Simulation summary

- the gas-phase ion-pair formation e⁻ + Si(O)H2 → SiH2⁺ + O⁻ + e⁻: r2SCAN-D4//ωB97X-D3(BJ) (remark: not checked against measurements) thermochemical onset at 0 K 13.82 eV
- electron-impact cracking of Mo(CO)5(PH3) gas to Mo(CO)5⁺ + PH3 + 2e⁻: PBE0-D3(BJ)//ωB97X-D3(BJ) (remark: not checked against measurements) thermochemical onset at 0 K 9.78 eV